{"formula": "the aqueous equilibrium [MoO3(OH)]⁻ + C3H6O3 ⇌ [MoO2(C3H4O3)(OH)(H2O)]⁻", "case": "ligand, in any protonation state: L-lactate", "xc": "ωB97M-V/C-PCM//B3LYP-D4 with no outer waters", "remark": "not checked against measurements, and ωB97M-V/SMD's mean absolute error on binding constants is 8.1 log units", "log10 of the equilibrium constant at 25 °C": 3.4}